First-principles data

r²SCAN gives EuIrTlH6 [F-43m] an electron band mass of 0.48 m₀. r2SCAN+rVV10 gives cesium strontium bromide (CsSr2Br5) [#71] an electron band mass of 0.57 m₀. r2SCAN+rVV10 gives SnBS3 [P21/c] an electron band mass of 0.52 m₀. r2SCAN+U gives NiNaP3O9 [#146] an electron band mass of 33.00 m₀. r2SCAN+U predicts that samarium nickel manganese oxide (Sm2NiMnO6) [#14] has an electron band mass of 2.00 m₀. r²SCAN gives strontium calcium uranium nitride (Sr2CaUN4) [#10] an electron band mass of 4.50 m₀. r²SCAN gives barium lutetium niobium oxide (Ba2LuNbO6) [#225] an electron band mass of 0.78 m₀. r2SCAN+rVV10 gives calcium indium antimonide (Ca11InSb9) [#45] an electron band mass of 1.50 m₀.